At the AM05 level, a neutral Sb-on-Al antisite defect in Hf2Pt2AlSb in Fdd2, no. 43 (vs. pure elements, 24 atoms/cell) (remark: doubtful: it includes the strain energy of another functional's geometry) shows an E_form of 1.6 eV.

According to PBEsol, a neutral Se interstitial in CuGeAsSe in R3m (28-atom cell) has an electronic DOS in a window of about ±0.4 eV centered on the Fermi energy of 0.312 states/eV per atom.